Calculated properties

* BaKSeCl (R3m, rhombohedral): vdW-DF-cx formation energy per atom -2.04 eV atom⁻¹
* AlSrHO2 (Pmma, orthorhombic): r2SCAN meta-GGA volume 10.8 Å3/atom